Relaxed structures from a DFT study of Ni on Ga's site at the Ga core of the 90° Shockley partial in GaAs (F-43m)

They can include metastable forms and reference structures, such as a clean host or a free molecule. Learned potentials proposed many of the starting structures, and made any amorphous part.

The defect in the dipole's cell (As288Ga287Ni, charge +2, net moment 1 μB), relaxed in r2SCAN:
576
Lattice="19.6274 -19.6999 0.0151 21.968 19.6999 -0.0305 0 0 16.0337" pbc="T T T"
Ga 18 -12.706 0.008
As 10.981 -10.263 0.016
As 17.967 -10.246 0.007
As 24.882 -10.236 0.003
Ga 20.286 -9.43 0.005
As 20.32 -6.973 0.006
As 27.202 -6.989 0.003
Ga 22.638 -6.151 0.003
Ga 29.506 -6.197 0.019
Ga 15.692 -6.127 0.006
As 15.801 -3.666 0.009
As 22.755 -3.692 0.001
As 29.562 -3.741 0.011
Ga 18.164 -2.862 0.009
Ga 25.075 -2.864 -0.006
As 3.43 -0.435 0.018
As 18.456 -0.416 0.022
Ga 20.799 0.419 0.002
Ga 8.071 0.462 -0.005
As 14.244 2.835 0.007
As 35.45 2.823 -0.001
As 21.118 2.864 -0.002
Ga 23.456 3.701 -0.006
Ga 37.76 3.71 -0.017
As 16.673 6.133 0.001
As 30.6 6.097 0.026
As 23.574 6.156 -0.004
Ga 32.938 6.947 -0.006
Ga 18.975 6.958 -0.006
Ga 25.907 6.968 -0.002
As 12.14 9.426 -0.013
As 19.01 9.413 0
As 25.948 9.431 -0.007
Ga 14.438 10.215 0.024
Ga 21.31 10.246 -0.01
Ga 28.275 10.251 0.004
As 21.276 12.705 -0.015
As 28.258 12.721 -0.016
Ga 16.694 13.466 -0.013
Ga 23.579 13.527 -0.021
Ga 18.855 16.798 -0.026
Ni 13.838 0.531 0.14
Ga 30.584 3.611 0.081
As 14.408 12.651 0.067
Ga 31.875 -3.015 0.213
As 32.434 -0.626 0.72
Ga 11.796 0.762 1.416
As 34.729 -0.618 1.735
As 12.194 -3.578 1.897
As 28.785 -0.477 1.945
Ga 24.304 0.423 1.932
As 11.003 3.024 1.895
Ga 6.503 3.76 1.936
As 16.99 -16.817 2.006
Ga 19.291 -15.981 2.008
As 19.172 -13.531 2.008
As 26.055 -13.505 1.993
Ga 14.47 -12.748 2.012
Ga 21.474 -12.708 2.005
As 14.465 -10.265 2.008
As 21.439 -10.257 2.005
As 28.313 -10.261 1.999
Ga 30.62 -9.502 2.003
Ga 9.812 -9.418 2.022
Ga 16.797 -9.43 2.013
Ga 23.74 -9.431 2.006
As 30.607 -7.077 2.008
As 16.834 -6.959 2.017
As 23.768 -6.981 2.004
As 9.82 -6.926 2.006
Ga 19.173 -6.151 2.011
Ga 26.073 -6.173 2.002
Ga 12.158 -6.07 1.963
As 5.016 -3.701 2.01
As 19.291 -3.692 2.016
As 26.163 -3.718 1.996
Ga 35.109 -3.037 2.004
Ga 7.344 -2.885 2.025
Ga 21.63 -2.862 2.001
Ga 28.468 -2.933 2.011
Ga 14.604 -2.807 1.976
As 6.972 -0.419 1.993
As 21.94 -0.414 1.984
As 14.853 -0.344 2.004
Ga 4.573 0.428 1.991
Ga 17.275 0.422 1.992
Ga 39.282 0.431 1.965
As 4.251 2.878 1.988
As 17.652 2.859 1.992
As 24.622 2.867 1.984
Ga 34.156 3.568 2.004
Ga 19.978 3.685 1.994
Ga 26.999 3.662 1.994
Ga 13.261 3.869 1.963
As 20.106 6.14 1.999
As 27.081 6.13 1.996
As 34.101 6.068 1.99
As 13.285 6.274 2.003
Ga 29.43 6.928 2.036
Ga 8.713 7.009 1.957
Ga 15.592 6.999 2.006
Ga 22.42 6.974 1.997
As 15.59 9.43 2.024
As 22.463 9.432 1.996
As 29.457 9.415 2.008
Ga 17.879 10.244 2.005
Ga 24.78 10.253 1.994
As 17.838 12.69 2.003
As 24.755 12.715 1.987
Ga 20.122 13.522 1.991
Ga 27.073 13.536 1.989
As 20.013 15.976 1.978
Ga 22.292 16.813 1.972
As 21.977 19.272 1.974
Ga 32.893 -6.3 2.114
As 31.708 2.768 2.133
As 32.856 -3.87 2.238
Ga 31.031 0.394 2.448
As 11.441 -0.325 3.741
As 38.086 -0.432 3.907
Ga 27.636 0.401 3.898
Ga 35.697 0.414 3.873
Ga 9.93 3.786 3.937
As 20.452 -16.823 4.009
Ga 22.735 -15.984 4.009
As 15.678 -13.544 4.011
As 22.622 -13.539 4.01
Ga 17.998 -12.716 4.01
Ga 24.908 -12.714 4.006
As 10.979 -10.275 4.022
As 17.97 -10.257 4.009
As 24.869 -10.272 4.008
Ga 27.163 -9.473 4.001
Ga 13.302 -9.402 4.005
Ga 20.288 -9.439 4.009
As 20.325 -6.983 4.007
As 27.159 -7.043 4.006
As 13.32 -6.91 3.988
Ga 29.468 -6.332 4.011
Ga 22.638 -6.155 4.005
Ga 8.657 -6.074 4.017
Ga 15.67 -6.102 4.012
As 29.459 -3.919 3.999
As 36.242 -3.768 4.027
As 22.753 -3.701 3.999
As 8.667 -3.564 4.01
As 15.748 -3.624 4.016
Ga 3.796 -2.895 4.008
Ga 25.068 -2.878 3.995
Ga 11.102 -2.788 3.953
Ga 18.133 -2.849 4.007
As 3.478 -0.432 3.996
As 18.395 -0.399 4.02
As 25.334 -0.426 3.967
Ga 1.142 0.424 3.986
Ga 20.788 0.42 3.99
Ga 7.61 0.634 4.038
As 28.142 2.823 4.02
As 14.251 2.895 3.983
As 21.119 2.865 3.992
As 35.421 2.855 3.991
As 7.622 3.023 3.994
Ga 16.572 3.686 4.008
Ga 23.463 3.693 3.987
Ga 37.758 3.699 3.972
As 16.675 6.142 4.015
As 9.852 6.217 3.966
As 23.58 6.154 3.995
Ga 32.938 6.931 4.004
Ga 12.144 7.026 4.009
Ga 18.979 6.959 4.006
Ga 25.914 6.971 3.997
As 12.129 9.449 4.013
As 19.012 9.412 4.005
As 25.959 9.441 3.996
Ga 14.444 10.196 4.037
Ga 21.31 10.246 4.002
Ga 28.291 10.269 4.005
As 21.276 12.703 3.995
As 28.291 12.754 3.992
Ga 16.693 13.481 4.015
Ga 23.577 13.524 3.99
As 23.466 15.981 3.979
Ga 18.858 16.816 3.975
Ga 13.907 0.438 4.112
Ga 30.566 3.603 4.128
As 30.593 6.088 4.068
As 14.425 12.624 4.077
Ga 31.668 -3.043 4.241
As 31.149 -0.64 4.768
As 28.844 -0.624 5.758
Ga 10.875 0.672 5.831
As 34.782 -0.481 5.922
Ga 39.26 0.421 5.919
As 16.969 -16.824 6.009
Ga 19.278 -15.992 6.012
As 19.163 -13.538 6.017
As 26.055 -13.496 6.022
Ga 14.509 -12.708 6.016
Ga 21.467 -12.718 6.017
As 21.431 -10.265 6.015
As 28.314 -10.253 6.006
As 14.484 -10.24 6.005
Ga 30.615 -9.473 6.035
Ga 9.814 -9.421 6.027
Ga 16.813 -9.421 6.009
Ga 23.732 -9.442 6.01
As 16.847 -6.958 6.001
As 23.754 -6.994 6.011
As 30.606 -7.047 6.04
As 9.823 -6.928 6.025
Ga 26.058 -6.201 6.01
Ga 12.167 -6.082 6.01
Ga 19.182 -6.149 6.006
As 26.123 -3.756 6.008
As 5.011 -3.708 6.01
As 19.301 -3.692 5.995
As 12.217 -3.585 6.006
Ga 28.423 -3.028 5.984
Ga 7.335 -2.893 5.997
Ga 21.638 -2.863 5.999
Ga 35.084 -2.944 6.014
As 21.936 -0.414 5.984
Ga 4.542 0.432 6.005
Ga 24.27 0.435 5.979
As 4.25 2.883 6.001
As 17.682 2.867 6.015
As 24.602 2.877 5.999
As 10.988 3.05 5.996
Ga 20.005 3.688 6.002
Ga 26.963 3.689 5.995
Ga 34.237 3.685 6.034
Ga 6.499 3.771 6.043
Ga 13.313 3.799 6.018
As 20.119 6.146 6.009
As 27.068 6.149 6.008
As 34.155 6.146 6.007
As 13.273 6.222 6.012
Ga 8.715 7.014 5.981
Ga 15.581 6.987 6.025
Ga 22.432 6.972 6.002
Ga 29.414 6.956 6.045
As 15.585 9.421 6.041
As 22.47 9.432 6.004
As 29.452 9.433 6.018
Ga 17.881 10.231 6.011
Ga 24.785 10.249 6.001
As 17.847 12.674 6.008
As 24.756 12.712 5.994
Ga 20.125 13.531 5.998
Ga 27.072 13.528 5.994
As 20.016 15.988 5.983
Ga 22.299 16.822 5.982
As 21.994 19.283 5.952
Ga 32.903 -6.287 6.091
Ga 14.627 -2.784 6.057
As 6.904 -0.427 6.065
Ga 17.282 0.427 6.06
As 31.909 2.82 6.147
As 32.87 -3.855 6.17
As 14.867 -0.326 6.216
Ga 32.552 0.44 6.454
As 10.211 -0.448 7.848
As 25.481 -0.42 7.924
Ga 27.881 0.415 7.889
Ga 35.939 0.39 7.876
As 20.443 -16.824 8.015
Ga 22.727 -15.99 8.024
As 15.683 -13.533 8.024
As 22.627 -13.536 8.019
Ga 18.002 -12.706 8.024
Ga 24.905 -12.675 8.02
As 10.98 -10.265 8.036
As 17.968 -10.246 8.02
As 24.881 -10.234 8.015
Ga 13.312 -9.428 8.014
Ga 20.287 -9.431 8.018
Ga 27.182 -9.427 8.008
As 13.353 -6.952 7.993
As 20.32 -6.973 8.015
As 27.201 -6.983 8.016
Ga 8.598 -6.151 8.033
Ga 29.506 -6.196 8.037
Ga 15.701 -6.145 8.013
Ga 22.637 -6.149 8.014
As 36.236 -3.79 8.001
As 8.517 -3.686 8.035
As 15.825 -3.686 8.004
As 22.754 -3.69 8.008
As 29.561 -3.74 8.028
Ga 3.825 -2.876 8.026
Ga 10.851 -2.871 7.95
Ga 18.186 -2.868 8.009
Ga 25.074 -2.862 8.004
As 3.519 -0.415 8.05
As 18.514 -0.423 7.992
As 38.241 -0.435 7.958
Ga 1.148 0.422 8.005
Ga 20.839 0.422 7.986
As 35.452 2.824 8.015
As 7.645 2.922 8.018
As 21.134 2.869 8.009
As 28.175 2.852 7.977
As 14.379 3.017 8.045
Ga 23.466 3.704 8.006
Ga 37.763 3.71 7.999
Ga 9.879 3.832 8.027
Ga 16.663 3.766 8.031
As 30.598 6.096 8.043
As 9.849 6.248 7.99
As 16.719 6.197 8.029
As 23.579 6.159 8.012
Ga 32.936 6.945 8.012
Ga 12.151 7.014 8.02
Ga 19.014 6.998 8.017
Ga 25.909 6.968 8.015
As 12.139 9.435 8.013
As 19.03 9.444 8.019
As 25.946 9.43 8.012
Ga 14.44 10.22 8.048
Ga 28.272 10.244 8.023
Ga 21.327 10.267 8.009
As 21.289 12.722 8.003
As 28.248 12.712 8.008
Ga 16.696 13.47 8.006
Ga 23.592 13.541 8
As 23.488 16 7.987
Ga 18.859 16.8 7.991
Ga 7.938 0.476 8.095
Ga 30.581 3.611 8.097
As 14.41 12.655 8.086
Ga 31.874 -3.015 8.23
Ga 13.896 0.64 8.328
As 32.432 -0.626 8.738
Ga 11.693 0.629 9.447
As 34.728 -0.617 9.751
As 12.263 -3.593 9.9
Ga 24.316 0.425 9.941
As 16.994 -16.816 10.022
Ga 19.296 -15.981 10.026
As 19.174 -13.529 10.024
As 26.048 -13.494 10.011
Ga 14.471 -12.749 10.029
Ga 21.477 -12.709 10.024
As 14.467 -10.266 10.025
As 21.439 -10.255 10.021
As 28.305 -10.234 10.013
Ga 30.618 -9.494 10.028
Ga 9.816 -9.408 10.044
Ga 16.8 -9.433 10.028
Ga 23.739 -9.427 10.022
As 30.608 -7.071 10.028
As 16.838 -6.964 10.032
As 23.764 -6.976 10.019
As 9.834 -6.915 10.032
Ga 19.176 -6.153 10.023
Ga 26.069 -6.168 10.017
Ga 12.184 -6.078 9.971
As 5.035 -3.678 10.038
As 19.302 -3.694 10.024
As 26.157 -3.713 10.012
Ga 35.109 -3.035 10.021
Ga 21.639 -2.859 10.013
Ga 28.463 -2.931 10.027
Ga 14.705 -2.813 9.998
As 28.775 -0.474 9.96
As 21.961 -0.411 9.987
Ga 17.518 0.416 10.036
Ga 39.303 0.433 9.975
As 4.24 2.873 10.011
As 10.988 2.948 9.968
As 17.727 2.872 10.028
As 24.627 2.87 10.002
Ga 34.156 3.568 10.02
Ga 20.028 3.702 10.022
Ga 27.001 3.664 10.011
Ga 6.479 3.771 10.001
Ga 13.23 3.847 10.017
As 27.084 6.133 10.014
As 34.101 6.068 10.008
As 20.132 6.156 10.02
As 13.282 6.258 10.035
Ga 8.697 7.045 9.983
Ga 15.589 7 10.034
Ga 22.439 6.987 10.018
As 15.589 9.431 10.045
As 22.475 9.445 10.015
As 29.462 9.42 10.027
Ga 17.881 10.248 10.024
Ga 24.79 10.266 10.015
As 17.841 12.694 10.021
As 24.766 12.729 10.008
Ga 20.126 13.528 10.009
Ga 27.083 13.557 10.015
As 20.019 15.982 9.994
Ga 22.3 16.818 9.99
As 22.007 19.279 9.981
Ga 32.894 -6.296 10.133
Ga 7.353 -2.809 10.074
As 15.233 -0.403 10.074
Ga 4.666 0.43 10.069
As 31.705 2.768 10.15
Ga 29.433 6.932 10.054
As 7.05 -0.345 10.199
As 32.856 -3.867 10.256
Ga 31.024 0.395 10.464
As 11.832 -0.387 11.704
Ga 11.197 -2.767 11.948
As 38.092 -0.429 11.913
Ga 27.63 0.402 11.919
Ga 35.702 0.415 11.885
As 20.449 -16.823 12.031
Ga 22.734 -15.988 12.036
As 15.679 -13.542 12.029
As 22.622 -13.54 12.03
Ga 18 -12.713 12.027
Ga 24.906 -12.708 12.028
As 10.983 -10.272 12.04
As 17.97 -10.254 12.029
As 24.864 -10.266 12.026
Ga 27.156 -9.461 12.021
Ga 13.306 -9.399 12.023
Ga 20.288 -9.435 12.027
As 20.321 -6.978 12.027
As 27.155 -7.032 12.024
As 13.33 -6.91 12.008
Ga 29.466 -6.326 12.029
Ga 22.636 -6.151 12.024
Ga 15.683 -6.11 12.037
Ga 8.676 -6.02 12.037
As 29.456 -3.914 12.016
As 36.244 -3.766 12.044
As 22.749 -3.696 12.021
As 15.785 -3.643 12.048
As 8.71 -3.506 12.036
Ga 3.796 -2.881 12.029
Ga 18.166 -2.852 12.028
Ga 25.065 -2.875 12.015
As 3.488 -0.42 12.033
As 25.325 -0.422 11.991
Ga 1.156 0.425 12.008
Ga 20.875 0.42 12.03
As 28.141 2.824 12.039
As 14.299 2.87 11.987
As 21.148 2.87 12.024
As 35.422 2.856 12.006
As 7.582 2.993 12.006
Ga 16.59 3.69 12.023
Ga 23.48 3.7 12.013
Ga 37.76 3.701 11.988
Ga 9.844 3.844 11.959
As 16.687 6.143 12.032
As 23.593 6.161 12.017
As 9.847 6.263 11.969
Ga 32.939 6.934 12.021
Ga 12.144 7.029 12.034
Ga 18.986 6.965 12.022
Ga 25.923 6.981 12.016
As 19.016 9.416 12.022
As 12.134 9.453 12.033
As 25.97 9.452 12.014
Ga 21.314 10.251 12.019
Ga 28.3 10.288 12.022
As 21.279 12.707 12.013
As 28.311 12.775 12.01
Ga 16.694 13.484 12.033
Ga 23.58 13.53 12.008
As 23.468 15.986 11.997
Ga 18.859 16.818 11.99
As 18.537 -0.413 12.073
Ga 14.131 0.392 12.087
Ga 30.565 3.604 12.146
As 30.594 6.09 12.086
Ga 14.445 10.202 12.057
As 14.427 12.629 12.095
Ga 31.666 -3.04 12.258
Ga 8.119 0.609 12.278
As 31.146 -0.638 12.785
Ga 10.366 0.635 13.319
As 28.841 -0.623 13.777
As 34.784 -0.48 13.934
Ga 39.251 0.421 13.931
As 10.943 2.957 13.913
As 16.966 -16.824 14.027
Ga 19.275 -15.99 14.031
As 19.162 -13.537 14.035
As 26.052 -13.494 14.042
Ga 14.509 -12.703 14.035
Ga 21.467 -12.716 14.033
As 21.43 -10.263 14.034
As 14.484 -10.234 14.027
As 28.31 -10.241 14.023
Ga 30.614 -9.469 14.049
Ga 9.818 -9.408 14.042
Ga 16.813 -9.418 14.033
Ga 23.731 -9.44 14.03
As 16.847 -6.956 14.033
As 23.752 -6.992 14.031
As 9.837 -6.913 14.035
Ga 26.057 -6.2 14.032
Ga 12.181 -6.058 14.027
Ga 19.181 -6.146 14.032
As 26.121 -3.755 14.029
As 5.016 -3.704 14.021
As 19.3 -3.691 14.034
As 12.253 -3.57 14.03
Ga 28.421 -3.027 14.002
Ga 21.638 -2.862 14.03
Ga 35.084 -2.943 14.03
Ga 7.323 -2.825 14.015
As 21.951 -0.415 14.048
Ga 24.279 0.435 14.021
As 4.248 2.881 14.027
As 17.682 2.854 14.031
As 24.608 2.878 14.027
Ga 13.243 3.709 14.001
Ga 19.998 3.687 14.024
Ga 26.967 3.692 14.017
Ga 34.238 3.686 14.05
Ga 6.501 3.772 14.021
As 20.118 6.143 14.025
As 34.157 6.147 14.023
As 13.265 6.16 14.016
As 27.073 6.153 14.028
Ga 8.709 7.029 13.986
Ga 15.558 6.964 14.034
Ga 22.431 6.972 14.02
As 22.469 9.431 14.02
As 29.457 9.44 14.034
Ga 17.872 10.219 14.027
Ga 24.785 10.251 14.018
As 17.843 12.665 14.024
As 24.757 12.712 14.01
Ga 20.12 13.525 14.014
Ga 27.073 13.537 14.006
As 20.01 15.983 14
Ga 22.291 16.82 13.996
As 21.977 19.28 13.959
As 30.605 -7.044 14.055
Ga 32.903 -6.284 14.108
Ga 14.662 -2.742 14.068
As 6.838 -0.4 14.106
Ga 4.535 0.426 14.067
Ga 17.332 0.409 14.055
Ga 29.417 6.962 14.062
As 15.577 9.403 14.056
As 32.87 -3.852 14.186
As 31.91 2.821 14.164
As 14.957 -0.292 14.251
Ga 32.554 0.441 14.468
As 10.443 -0.334 15.674
Ga 10.865 -2.776 15.942
Ga 27.887 0.415 15.913
Ga 35.936 0.389 15.892
Ga 9.883 3.817 15.921
As 20.439 -16.822 16.036
Ga 22.725 -15.985 16.031
As 15.682 -13.533 16.041
As 22.626 -13.533 16.037
Ga 24.906 -12.677 16.032
Ga 13.31 -9.416 16.035
Ga 27.185 -9.435 16.031
As 13.345 -6.937 16.02
Ga 8.611 -6.128 16.035
As 36.233 -3.793 16.017
As 8.541 -3.657 16.022
Ga 3.808 -2.89 16.029
As 25.489 -0.423 15.957
As 38.237 -0.437 15.974
Ga 1.091 0.419 16.027
As 7.658 2.904 16.003
As 28.179 2.852 15.997
Ga 16.537 3.678 16.016
As 9.854 6.237 15.983
Ga 12.155 7.002 16.007
As 23.472 15.985 16.002
